First-principles data

triclinic Ge₈Se₇S [P1̄] was studied in AMSET (on r²SCAN's bands), where its mobility of electrons in the photodiode equals 250.8 cm²/(V s) and its mobility of holes in the photodiode equals 30.0 cm²/(V s).

trigonal Hg₃HfTe₂Br₆ [P3̄m1] (wavelength: 355, thickness: 2000, diameter: 50, bias: 3, gap: HSE06, bands: semilocal) was studied in AMSET (on r²SCAN's bands), where its mobility of electrons in the photodiode equals 5.0 cm²/(V s) and its mobility of holes in the photodiode equals 2.7 cm²/(V s).

rhombohedral HgCd(CO₃)₂ [R3̄] (wavelength: 248, thickness: 2000, diameter: 50, bias: 3, gap: HSE06, bands: semilocal) was studied in AMSET (on r²SCAN's bands), where its mobility of electrons in the photodiode equals 8.5 cm²/(V s) and its mobility of holes in the photodiode equals 1.7 cm²/(V s).

Within AMSET (on r²SCAN's bands), Ca2ScIn2GaO8 [P21/m] (wavelength: 193, thickness: 2000, diameter: 80, bias: 5, gap: HSE06, bands: semilocal) is found to have a mobility of electrons in the photodiode of 121.8 cm²/(V s) and a mobility of holes in the photodiode of 8.3 cm²/(V s).

Within AMSET (on r²SCAN's bands), rhombohedral CaBiO₃ [R3] (wavelength: 430, thickness: 400, diameter: 20, bias: 0.8, gap: HSE06, bands: semilocal) is found to have a mobility of electrons in the photodiode of 35.7 cm²/(V s) and a mobility of holes in the photodiode of 7.7 cm²/(V s).

orthorhombic BiSbS₃ [Pnma] was studied in AMSET (on HSE06's bands), where its mobility of electrons in the photodiode equals 53.1 cm²/(V s) and its mobility of holes in the photodiode equals 7.1 cm²/(V s).

cubic Cs₂Sn₂O₃ [I2₁3] (wavelength: 355, thickness: 2000, diameter: 50, bias: 3, gap: HSE06, bands: semilocal) was studied in AMSET (on r²SCAN's bands), where its mobility of electrons in the photodiode equals 29.4 cm²/(V s) and its mobility of holes in the photodiode equals 58.3 cm²/(V s).

rhombohedral KNaIn₂O₄ [R3̄m] (wavelength: 248, thickness: 2000, diameter: 50, bias: 3, gap: HSE06, bands: semilocal, hole mobility: 1) was studied in AMSET (on r²SCAN's bands) (remark: with an input set by hand), where its mobility of electrons in the photodiode equals 127.2 cm²/(V s).

Within a device simulation on DFT inputs, cubic Ge₃₁Si [I4̄3m] (wavelength: 940, thickness: 600, diameter: 5, bias: 1.2, gap: HSE06, bands: hse06, electron mobility: 3900, hole mobility: 1900) (remark: with an input set by hand) is found to have a mobility of electrons in the photodiode of 3900.0 cm²/(V s) and a mobility of holes in the photodiode of 1900.0 cm²/(V s).

Al32O47 [P2] (wavelength: 193, thickness: 2000, diameter: 50, bias: 3, gap: HSE06, bands: semilocal) was studied in AMSET (on r²SCAN's bands), where its mobility of electrons in the photodiode equals 52.4 cm²/(V s) and its mobility of holes in the photodiode equals 39.7 cm²/(V s).

tetragonal CuMg₂AlTe₄ [I4̄] (wavelength: 355, thickness: 2000, diameter: 80, bias: 5, gap: HSE06, bands: semilocal) was studied in AMSET (on r²SCAN's bands), where its mobility of electrons in the photodiode equals 417.1 cm²/(V s) and its mobility of holes in the photodiode equals 51.7 cm²/(V s).

Within AMSET (on r²SCAN's bands), tetragonal Al₂CS [I4̄2d] (wavelength: 355, thickness: 2000, diameter: 80, bias: 5, gap: HSE06, bands: semilocal) is found to have a mobility of electrons in the photodiode of 393.1 cm²/(V s) and a mobility of holes in the photodiode of 65.8 cm²/(V s).

orthorhombic GaCl₂F [Immm] (wavelength: 193, thickness: 2000, diameter: 80, bias: 5, gap: HSE06, bands: semilocal) was studied in AMSET (on r²SCAN's bands), where its mobility of electrons in the photodiode equals 11.7 cm²/(V s) and its mobility of holes in the photodiode equals 1.5 cm²/(V s).

rhombohedral La₄Sn₃GeO₁₄ [R3̄m] (wavelength: 193, thickness: 1200, diameter: 40, bias: 3, gap: HSE06, bands: semilocal) was studied in AMSET (on r²SCAN's bands), where its mobility of electrons in the photodiode equals 89.7 cm²/(V s) and its mobility of holes in the photodiode equals 2.4 cm²/(V s).

orthorhombic SnSiO₄ [Cmcm] (wavelength: 248, thickness: 2000, diameter: 80, bias: 5, gap: HSE06, bands: semilocal) was studied in AMSET (on r²SCAN's bands), where its mobility of electrons in the photodiode equals 97.8 cm²/(V s) and its mobility of holes in the photodiode equals 8.9 cm²/(V s).

monoclinic PSe [P2₁/c] was studied in AMSET (on r²SCAN's bands), where its mobility of electrons in the photodiode equals 41.6 cm²/(V s) and its mobility of holes in the photodiode equals 7.0 cm²/(V s).